Simulation summary

Compound; System; Functional; Remark; Activation energy (Ea) relative to the adsorbed reactant state [eV]
the reaction CFC(O)O* → CC(O)O* + F* on Ru(0001); -; r2SCAN+rVV10//rev-vdW-DF2; the same calculation in rev-vdW-DF2 missed its lab check; 0.35
elementary step SiH2N(C(CH3)(NCH(CH3)2))(CH(CH3)2)* → SiH2* + iPr-AMD* over Co(0001); iPr-amd: N,N'-diisopropylacetamidinate; rev-vdW-DF2; "this method missed its lab check; the barrier may be far too high, as the path may not begin at the reactant's lowest pose; further bonds break past the saddle"; 1.09
splitting of surface-bound BOC(CH3)(CHC(CH3)(O)) into surface-bound acac and one B adatom on the (110) face of Mo; acac: acetylacetonate; optB88-vdW//rev-vdW-DF2; the same calculation in rev-vdW-DF2 missed its lab check; 1.05
the reaction CH3N* → CH2N* + H* on Si-terminated tetragonal MoSi2(112); -; r2SCAN+rVV10//rev-vdW-DF2; "the same calculation in rev-vdW-DF2 missed its lab check; the surface itself rearranges; the barrier may be too low, as DFT didn't follow the whole path"; 1.49